DFT results

Formula  Symmetry  Method  Remark  Energy of mixing from V3Mn3Sn2 and Ta3Mn3Sn2 in the P-6m2 structure [meV/atom]
Ta2VMn3Sn2  Amm2  GGA-PBE  doubtful: it includes the strain energy of another functional's geometry  10.10